First-principles data

ordered Hf0.125Ti0.875Si in Cm (-2.4% strain along the [010] axis, no transverse cell relaxation) was studied in DFT-r2SCAN, where its average nearest-neighbor distance equals 2.457 Å, its shortest center-to-vertex distance in the Si coordination polyhedron equals 2.336 Å and its largest Si–ligand distance in the first coordination shell equals 2.807 Å. Within DFT-PBE, a nanosheet of Bi2Se2Te (both in-plane lattice constants changed by +1%) is found to have an average nearest-neighbor distance of 2.974 Å, a vertical distance between the top and bottom atoms of 7.228 Å, a shortest center-to-vertex distance in the Te coordination polyhedron of 3.270 Å and a largest Te–ligand distance in the first coordination shell of 3.270 Å. As2MgSi in I-42d (in the MgSiP2 lattice) was studied in DFT-PBEsol, where its average nearest-neighbor distance equals 2.337 Å and its mean bond length between the As site and its 2 nearest neighbours equals 2.282 Å. Al5GaZr6 in C2/m (in the Ti6GaAl5 lattice) was studied in DFT-PBEsol, where its average nearest-neighbor distance equals 2.786 Å and its mean bond length between the Zr site and its 12 nearest neighbours equals 2.808 Å. Within DFT-r2SCAN, a nanosheet of Mo3SSe7W (both in-plane lattice constants changed by +1%) is found to have an average nearest-neighbor distance of 2.506 Å, a vertical distance between the top and bottom atoms of 3.379 Å, a shortest center-to-vertex distance in the Se coordination polyhedron of 2.534 Å and a largest Se–ligand distance in the first coordination shell of 2.554 Å. Within DFT-PBEsol, AlGaIn2O6 in R3 (sheared by +1.5% between the [1-100] and [0001] axes) is found to have an average nearest-neighbor distance of 1.955 Å, a shortest center-to-vertex distance in the Al coordination polyhedron of 1.887 Å and a largest Al–ligand distance in the first coordination shell of 2.008 Å. Within DFT-PBEsol, cubic perovskite BaMoO3 in Pm-3m (+3% equibiaxial strain in (110), other strain components zero) is found to have an average nearest-neighbor distance of 2.202 Å, a shortest center-to-vertex distance in the Mo coordination polyhedron of 2.036 Å and a largest Mo–ligand distance in the first coordination shell of 2.066 Å. Within DFT-PBEsol, FeMnNi5Pd in P4/mmm (-2.25% equibiaxial strain in (001), other strain components zero) is found to have an average nearest-neighbor distance of 2.460 Å, a shortest center-to-vertex distance in the Mn coordination polyhedron of 2.455 Å and a largest Mn–ligand distance in the first coordination shell of 2.473 Å. Within DFT-r2SCAN, Ga2N6ScY3 in Pmmm (in the Y3ScIn2N6 lattice) is found to have an average nearest-neighbor distance of 2.373 Å and a mean bond length between the Ga site and its 6 nearest neighbours of 2.386 Å. Within DFT-PBEsol, PbSiSn2 in Pmm2 (in the Sn2GeSi lattice) is found to have an average nearest-neighbor distance of 2.569 Å and a mean bond length between the Pb site and its 4 nearest neighbours of 2.640 Å. InGaAlP3 in P3m1 (on the lattice of InGaAlAs3) was studied in DFT-PBEsol, where its average nearest-neighbor distance equals 2.475 Å and its mean bond length between the P site and its 4 nearest neighbours equals 2.518 Å. AgCu in P3m1 (-2.25% equibiaxial strain in (11-20), other strain components zero) was studied in DFT-r2SCAN, where its average nearest-neighbor distance equals 2.560 Å, its shortest center-to-vertex distance in the Cu coordination polyhedron equals 2.451 Å and its largest Cu–ligand distance in the first coordination shell equals 2.769 Å. Within DFT-PBE, a nanosheet of NiTe is found to have an average nearest-neighbor distance of 2.520 Å, a vertical distance between the top and bottom atoms of 3.568 Å, a unit-cell edge length a of 3.345 Å, a length of lattice vector b of 3.860 Å and a mean bond length between the Ni site and its 8 nearest neighbours of 2.559 Å. Within DFT-PBEsol, SiO2 in P42/mnm (on the lattice of GeO2) is found to have an average nearest-neighbor distance of 1.860 Å and a mean bond length between the Si site and its 6 nearest neighbours of 1.891 Å. NiAs-type BaO in P63/mmc (-2.4% strain along the [1-100] axis, no transverse cell relaxation) was studied in DFT-PBEsol, where its average nearest-neighbor distance equals 2.671 Å, its shortest center-to-vertex distance in the Ba coordination polyhedron equals 2.671 Å and its largest Ba–ligand distance in the first coordination shell equals 2.700 Å. Within DFT-PBEsol, Cu2CdSnSe4 in I-42m (on the lattice of Cu2ZnSnSe4) is found to have an average nearest-neighbor distance of 2.404 Å and a mean bond length between the Cd site and its 4 nearest neighbours of 2.585 Å. Ti2PbCN2 in P3m1 (on the lattice of Ti2NiCN2) was studied in DFT-PBEsol, where its average nearest-neighbor distance equals 2.082 Å and its mean bond length between the Pb site and its 3 nearest neighbours equals 2.281 Å. Ge2N2O in Cmc21 (+2% equibiaxial strain in (100), other strain components zero) was studied in DFT-PBE, where its average nearest-neighbor distance equals 1.813 Å, its shortest center-to-vertex distance in the Ge coordination polyhedron equals 1.784 Å and its largest Ge–ligand distance in the first coordination shell equals 1.866 Å. Within DFT-PBEsol, AlAsBi3Ga2In in Cm (+2% strain along the [010] axis, no transverse cell relaxation) is found to have an average nearest-neighbor distance of 2.645 Å, a shortest center-to-vertex distance in the Al coordination polyhedron of 2.599 Å and a largest Al–ligand distance in the first coordination shell of 2.847 Å. Within r²SCAN+D3(BJ), NbSe8W3 in Pmm2 (-3% strain along the [100] axis, no transverse cell relaxation) is found to have an average nearest-neighbor distance of 2.525 Å, a shortest center-to-vertex distance in the Se coordination polyhedron of 2.521 Å and a largest Se–ligand distance in the first coordination shell of 2.586 Å. ordered Sn0.2Si0.8 in C2/m (in the GeSi4 lattice) was studied in DFT-PBEsol, where its average nearest-neighbor distance equals 2.320 Å and its mean bond length between the Sn site and its 4 nearest neighbours equals 2.463 Å. Within DFT-PBEsol, Ag2Au3 in P4/mmm (in the Li3Ag2 lattice) is found to have an average nearest-neighbor distance of 2.730 Å and a mean first-shell distance ⟨R⟩ for the Au site of 2.908 Å. Within DFT-r2SCAN, Si4TaTi in F222 (+4.5% strain along the [100] axis, no transverse cell relaxation) is found to have an average nearest-neighbor distance of 2.562 Å, a shortest center-to-vertex distance in the Ta coordination polyhedron of 2.608 Å and a largest Ta–ligand distance in the first coordination shell of 2.835 Å. AlO4V in I-4m2 (+1% equibiaxial strain in (100), other strain components zero) was studied in DFT-PBE, where its average nearest-neighbor distance equals 1.888 Å, its shortest center-to-vertex distance in the V coordination polyhedron equals 1.874 Å and its largest V–ligand distance in the first coordination shell equals 1.902 Å.